First-principles data

Calculations on the interface of Zn0.125Cd0.375Mg0.5Te with InxAl1−xSb (x = 0.8125), strained to Cd0.3125Mg0.6875Te (110) with HSE06 + SOC yield a valence band offset of the first layer with respect to the second layer of -1.04 eV, a computed bandgap of the first layer of 2.08 eV and a computed bandgap of the second layer of 0.382 eV.
Calculations on the interface of In0.3125Ga0.6875As0.3125Sb0.6875 with GaAs1−xSbx (x = 0.875), strained to InAs (001) with HSE06 + SOC yield a valence band offset of the first layer with respect to the second layer of -0.0774 eV and a computed bandgap of the second layer of 0.487 eV.
With HSE06 + SOC, we obtain for the interface of Ge with AlxGa1−xAs (x = 0.0625), strained to GaAs (110) a valence band offset of the first layer with respect to the second layer of 0.628 eV, a computed bandgap of the first layer of 0.711 eV and a computed bandgap of the second layer of 1.38 eV.
With a dielectric-dependent hybrid + SOC, we obtain for the interface of YScO3 with BaTiO3, strained to SrTiO3 (001) a valence band offset of the first layer with respect to the second layer of -0.131 eV, a computed bandgap of the first layer of 6.84 eV and a computed bandgap of the second layer of 3.20 eV.
With HSE06 + SOC, we obtain for the interface of GaN with AlxGa1−xN (x = 0.8125), strained to Al0.8125Ga0.1875N (0001) (remark: this method failed a lab check: barrier for holes) a valence band offset of the first layer with respect to the second layer of 0.714 eV.
With a dielectric-dependent hybrid + SOC, we obtain for the interface of β-(AlxGa1−x)2O3 (x = 0.25) with β-Al0.75In0.5Ga0.75O3, strained to β-Ga2O3 (−201) (remark: this method failed a lab check: barrier for holes) a valence band offset of the first layer with respect to the second layer of -0.311 eV.
With HSE06 + SOC, we obtain for the interface of AlxGa1−xN (x = 0.25) with AlN, strained to Al0.25Ga0.75N (0001) (remark: this method failed a lab check: barrier for holes) a valence band offset of the first layer with respect to the second layer of 0.358 eV.
With a dielectric-dependent hybrid + SOC, we obtain for the interface of LaGaxSc1−xO3 (x = 0.75) with LaScO3, strained to K0.5Ag0.5TaO3 (001) a valence band offset of the first layer with respect to the second layer of -0.0406 eV, a computed bandgap of the first layer of 6.40 eV and a computed bandgap of the second layer of 6.21 eV.
Calculations on the interface of AlxGa1−xN (x = 0.125) with AlxGa1−xN (x = 0.5), strained to Al0.4375Ga0.5625N (0001) with HSE06 + SOC (remark: this method failed a lab check: barrier for holes) yield a valence band offset of the first layer with respect to the second layer of 0.318 eV.
With HSE06 + SOC, we obtain for the interface of ZnO with MgxZn1−xO (x = 0.3125), strained to GaN (0001) (remark: this method failed a lab check: barrier for holes) a valence band offset of the first layer with respect to the second layer of 0.265 eV.
With a dielectric-dependent hybrid + SOC, we obtain for NaTa0.75Sb0.25O3/Ba0.5Sr0.5TiO3 on Sr0.5Pb0.5TiO3(001) a valence band offset of the first layer with respect to the second layer of -0.707 eV, a computed bandgap of the first layer of 4.64 eV and a computed bandgap of the second layer of 3.29 eV.
Calculations on the interface of β-AlxIn1−xGaO3 (x = 0.75) with β-AlInxGa1−xO3 (x = 0.5), strained to β-Ga2O3 (010) with a dielectric-dependent hybrid + SOC (remark: this method failed a lab check: barrier for holes) yield a valence band offset of the first layer with respect to the second layer of 0.0659 eV.